Calculated properties

gaseous CrO, name: chromium monoxide
functional: binary-encounter-Bethe (BEB) theory on G0W0 levels//ωB97X-D3(BJ)
remark: not checked against measurements
peak value of the total electron ionisation cross-section Q_ion: 6.20 Å²
electron energy E_max at peak ionization cross section: 86 eV

gaseous SiCl3(acac), name: (acetylacetonato)trichlorosilane
functional: binary-encounter-Bethe (BEB) theory on G0W0 levels//ωB97X-D3(BJ)
remark: this method missed its lab check
peak value of the total electron ionisation cross-section Q_ion: 28.1 Å²

gaseous Sn(NCO)4, name: tetrakis(isocyanato)tin
functional: binary-encounter-Bethe (BEB) theory on G0W0 levels//ωB97X-D3(BJ)
remark: this method missed its lab check
peak value of the total electron ionisation cross-section Q_ion: 20.3 Å²

gaseous Cr(CO)4(PMe3), name: tetracarbonyl(trimethylphosphine)chromium
functional: binary-encounter-Bethe (BEB) theory on G0W0 levels//ωB97X-D3(BJ)
remark: not checked against measurements
peak value of the total electron ionisation cross-section Q_ion: 30.2 Å²
electron energy E_max at peak ionization cross section: 82 eV

gaseous Zr(NEt2)2, name: bis(diethylamido)zirconium
functional: binary-encounter-Bethe (BEB) theory on G0W0 levels//ωB97X-D3(BJ)
remark: not checked against measurements; a ground state's spin is unsure; spin-contaminated
peak value of the total electron ionisation cross-section Q_ion: 36.3 Å²
electron energy E_max at peak ionization cross section: 68 eV

gaseous WCl5(OSiMe3), name: pentachloro(trimethylsiloxo)tungsten
functional: binary-encounter-Bethe (BEB) theory on G0W0 levels//ωB97X-D3(BJ)
remark: not checked against measurements
peak value of the total electron ionisation cross-section Q_ion: 36.5 Å²
electron energy E_max at peak ionization cross section: 70 eV

gaseous As(NEt2)2(OH), name: bis(diethylamino)(hydroxy)arsine
functional: binary-encounter-Bethe (BEB) theory on G0W0 levels//ωB97X-D3(BJ)
remark: this method missed its lab check
peak value of the total electron ionisation cross-section Q_ion: 34.6 Å²

gaseous MoCl4(thf)2, name: tetrachlorobis(tetrahydrofuran)molybdenum
functional: binary-encounter-Bethe (BEB) theory on Hartree-Fock orbitals with an ωB97M-V threshold
remark: not checked against measurements; its ionization threshold is unsure
peak value of the total electron ionisation cross-section Q_ion: 38.9 Å²
electron energy E_max at peak ionization cross section: 76 eV

gaseous YCl2(NHMe), name: dichloro(methylamido)yttrium
functional: binary-encounter-Bethe (BEB) theory on G0W0 levels//ωB97X-D3(BJ)
remark: not checked against measurements
peak value of the total electron ionisation cross-section Q_ion: 17.3 Å²
electron energy E_max at peak ionization cross section: 70 eV

gaseous SiF(OH), name: fluoro(hydroxo)silicon
functional: binary-encounter-Bethe (BEB) theory on G0W0 levels//ωB97X-D3(BJ)
remark: this method missed its lab check
peak value of the total electron ionisation cross-section Q_ion: 5.99 Å²

gaseous Sn(hmds)(OH), name: (bis(trimethylsilyl)amido)(hydroxo)tin
functional: binary-encounter-Bethe (BEB) theory on G0W0 levels//ωB97X-D3(BJ)
remark: this method missed its lab check
peak value of the total electron ionisation cross-section Q_ion: 35.1 Å²

gaseous LaMe2, name: dimethyllanthanum
functional: binary-encounter-Bethe (BEB) theory on G0W0 levels//ωB97X-D3(BJ)
remark: not checked against measurements
peak value of the total electron ionisation cross-section Q_ion: 15.2 Å²
electron energy E_max at peak ionization cross section: 57 eV

gaseous Mo(NtBu)Br2, name: dibromo(tert-butylimido)molybdenum
functional: binary-encounter-Bethe (BEB) theory on G0W0 levels//ωB97X-D3(BJ)
remark: not checked against measurements
peak value of the total electron ionisation cross-section Q_ion: 27.3 Å²
electron energy E_max at peak ionization cross section: 68 eV

gaseous RhCl, name: rhodium monochloride
functional: binary-encounter-Bethe (BEB) theory on G0W0 levels//ωB97X-D3(BJ)
remark: not checked against measurements
peak value of the total electron ionisation cross-section Q_ion: 10.6 Å²
electron energy E_max at peak ionization cross section: 70 eV

gaseous InMe(SMe), name: (methanethiolato)(methyl)indium
functional: binary-encounter-Bethe (BEB) theory on G0W0 levels//ωB97X-D3(BJ)
remark: this method missed its lab check
peak value of the total electron ionisation cross-section Q_ion: 15.7 Å²

gaseous SiFCl2Br, name: bromodichlorofluorosilane
functional: binary-encounter-Bethe (BEB) theory on Hartree-Fock orbitals with an ωB97M-V threshold
remark: this method missed its lab check
peak value of the total electron ionisation cross-section Q_ion: 12.3 Å²

gaseous SnMe3(SMe), name: (methanethiolato)trimethyltin
functional: binary-encounter-Bethe (BEB) theory on Hartree-Fock orbitals with an ωB97M-V threshold
remark: this method missed its lab check
peak value of the total electron ionisation cross-section Q_ion: 19.6 Å²

gaseous Si(SiMe3)Cl2, name: dichloro(trimethylsilyl)silicon
functional: binary-encounter-Bethe (BEB) theory on Hartree-Fock orbitals with an ωB97M-V threshold
remark: this method missed its lab check
peak value of the total electron ionisation cross-section Q_ion: 21.0 Å²

gaseous Se(vinyl)2, name: divinylselenium
functional: binary-encounter-Bethe (BEB) theory on Hartree-Fock orbitals with an ωB97M-V threshold
remark: this method missed its lab check
peak value of the total electron ionisation cross-section Q_ion: 13.7 Å²

gaseous NbCl5(OH2), name: aquapentachloroniobium
functional: binary-encounter-Bethe (BEB) theory on G0W0 levels//ωB97X-D3(BJ)
remark: not checked against measurements
peak value of the total electron ionisation cross-section Q_ion: 24.3 Å²
electron energy E_max at peak ionization cross section: 70 eV

gaseous MgH(NEtMe), name: (ethylmethylamido)hydridomagnesium
functional: binary-encounter-Bethe (BEB) theory on Hartree-Fock orbitals with an ωB97M-V threshold
remark: this method missed its lab check
peak value of the total electron ionisation cross-section Q_ion: 14.0 Å²

gaseous BMe(NEt2), name: (diethylamido)(methyl)boron
functional: binary-encounter-Bethe (BEB) theory on G0W0 levels//ωB97X-D3(BJ)
remark: this method missed its lab check
peak value of the total electron ionisation cross-section Q_ion: 19.5 Å²

gaseous Sn(dmae)2, name: bis(2-dimethylaminoethoxo)tin
functional: binary-encounter-Bethe (BEB) theory on G0W0 levels//ωB97X-D3(BJ)
remark: this method missed its lab check
peak value of the total electron ionisation cross-section Q_ion: 37.0 Å²

gaseous Sn(O)Me, name: methyloxotin
functional: binary-encounter-Bethe (BEB) theory on G0W0 levels//ωB97X-D3(BJ)
remark: this method missed its lab check
peak value of the total electron ionisation cross-section Q_ion: 9.18 Å²